r²SCAN run on Fr2Ni3S4(110) surface in Fmmm, orthorhombic, 7.6 Å film finished: specific surface energy = 0.8 J/m^2
PET-OMAD-S (machine-learned potential) run on AuSbTe(110) surface in C2/c, monoclinic, 12.6 Å film finished: specific surface energy = 0.3 J/m^2
PBEsol run on LiAg3Ru2O6 in C2/m, (010) surface, 8.9 Å film finished: specific surface energy = 1.4 J/m^2
PBEsol run on Ag2GaBS4 in I-4, (100) surface, 8.2 Å film finished: specific surface energy = 0.7 J/m^2
HISS+SOC run on Ga2Ni2Sr, film, in (101) orientation,, about 12 Å thick (on the ordered crystal's own axes), with Si for the outermost Ga finished: E_vac − EF = 4.3 eV
r²SCAN run on ordered ZnS0.625Se0.375 in Pmm2, orthorhombic, lithium atom occupying a zinc lattice site (Li_Zn) (site 4 of 5), 1 in 16 finished: calculated largest Eg near the Fermi energy = 2.355 eV, calculated gap between the highest occupied and lowest unoccupied levels = 0.000 eV
r²SCAN run on NiSn in P6/mmm, hexagonal finished: DOS near EF (about ±0.2 eV) = 0.598 states/eV per atom
BLYP run on LaN3Zn3 in P6_3/mmc, hexagonal, neutral missing lanthanum atom (v_La), 42-atom cell, from the pure elements (remark: doubtful: it includes the strain energy of another functional's geometry) finished: energy of formation = 5.4 eV
PBEsol run on MoS10Ta4 in R3m, rhombohedral, vanadium atom occupying a tantalum lattice site (site 4 of 4), 25% V finished: DOS near EF (about ±0.4 eV) = 0.481 states/eV per atom, spin polarization ratio near the Fermi energy = -6.69 %, total magnetic moment per cell = 0.781 Bohr magnetons, maximum spin magnetic moment on a single atom = 0.944 Bohr magnetons
HISS run on PbI2, Sn substituting for Pb in a sheet, 1 in 12 finished: calculated largest Eg near the Fermi energy = 3.031 eV, calculated gap between the highest occupied and lowest unoccupied levels = 3.031 eV
rVV10 run on S6Se2TaW3 in P-6m2, hexagonal finished: DOS near EF (about ±0.4 eV) = 0.213 states/eV per atom
r²SCAN run on Co5Mn2Ni in I4/mmm, tetragonal, lithium atom occupying a manganese lattice site (Li_Mn), 1 in 8 finished: a-axis length = 4.923 Å, lattice parameter c = 7.578 Å, average bond length at the dopant site (12 nearest neighbors) = 2.504 Å, change in average atomic volume = -0.774 %
r²SCAN run on Al4SbTe3 in I4/mmm, tetragonal finished: ΔEf = -0.2 eV/atom
LC-ωPBE run on FMg2N in Fd-3m, cubic finished: strong-absorption edge at α = 10 × 10⁴ cm⁻¹ = 7.612 eV, reflectance at 589 nm = 4.930 %, real part of the complex refractive index at 589 nm = 1.571, optical extinction coefficient at a wavelength of 589 nm = 0.000, real part of the complex refractive index at 193 nm = 1.685, optical extinction coefficient at a wavelength of 193 nm = 0.000
SCAN+rVV10 run on mercuric cyanamide (HgCN2) in C2/m, monoclinic finished: calculated bandgap energy = 0.9 eV
HSE06 run on Al2Ir2La, film, in (100) orientation,, about 8 Å thick (on the ordered crystal's own axes) finished: DOS near EF (about ±0.2 eV) = 0.444 states/eV per atom